{"compound": "HgPb7Te8", "space_group": "Pmmm", "method": "DFT (PBEsol)", "remark": "without LO-TO splitting", "highest zone-center phonon [cm-1]": 119}
{"compound": "BAl4As4Sb", "space_group": "I-4m2", "system": "sheared by +4.5% between the [100] and [001] axes", "method": "DFT (PBEsol)", "lowest optical phonon at the zone centre (negative if imaginary) [cm⁻¹]": 52.56}
{"compound": "ZrY2O5", "space_group": "Cmc2_1", "system": "in the unit cell of Bi2ZrO5", "method": "LC-ωPBE", "theoretical smallest direct gap [eV]": 9.993}
{"compound": "TaW2VP4", "space_group": "C2", "method": "DFT (PBEsol)", "density of states within about 0.2 eV of the Fermi level [states/eV per atom]": 0.465, "shear modulus (Hill average) [GPa]": 143.3, "Young's modulus (Hill average) [GPa]": 355.8, "Poisson's ratio (Hill average)": 0.241, "longitudinal speed of sound in a polycrystal [km/s]": 6.312, "transverse speed of sound in a polycrystal [km/s]": 3.686}
{"compound": "RhHfBaP2", "space_group": "F222", "method": "HSE06 hybrid DFT", "theoretical band gap [eV]": 0.0}
{"compound": "TiWS2Se2", "space_group": "R3m", "method": "HSE06 hybrid DFT", "remark": "doubtful: it includes the strain energy of another functional's geometry", "formation energy [eV/atom]": -1.0}
{"compound": "Mn2SiMoC4", "space_group": "P3m1", "method": "r2SCAN meta-GGA", "density [g/cm³]": 5.128, "mean distance to the nearest neighbour [Å]": 1.933, "lattice constant a [Å]": 3.150, "lattice constant c [Å]": 10.63, "mean distance from the Mn site to its 4 nearest neighbours [Å]": 1.952}
{"compound": "Pd2Ni3Co", "space_group": "P3m1", "system": "in the unit cell of CoNi3Cu2", "method": "MACE-MPA-0 (machine-learned potential)", "lowest optical phonon at the zone centre (negative if imaginary) [cm⁻¹]": 70.51}
{"compound": "ReB3", "space_group": "R-3m", "method": "RPA@r2SCAN", "formation energy [eV/atom]": -0.1}
{"compound": "TiIrCoAl", "space_group": "F-43m", "system": "at 8 GPa", "method": "DFT (PBEsol)", "magnetic moment [μB/atom]": 0.2}
{"compound": "In2NaBr3", "space_group": "Immm", "method": "BLYP", "mean electronic relative permittivity": 4.254, "long-wavelength refractive index (mean over directions)": 2.062}
{"compound": "WKCsO2F4", "space_group": "Cm", "system": "+3% equibiaxial strain in (001)", "method": "rev-vdW-DF2", "energy relative to the unstrained cell [meV/atom]": 4.921, "mean in-plane stress, positive in tension [GPa]": 1.427}